Simulation summary

Calculations on SnSSe [P2_1/m, no. 11] with rVV10 yield a calculated E_g (direct) of 0.729 eV. With hybrid DFT (HSE06), we obtain for LaSH [P-6m2] a calculated E_g (direct) of 3.476 eV. With hybrid DFT (HSE06), we obtain for K2NiF4-type Rb2ZnF4 a calculated E_g (direct) of 7.805 eV. Calculations on AlGeTe3 [P-31m, no. 162] with rVV10 yield a calculated E_g (direct) of 0.796 eV.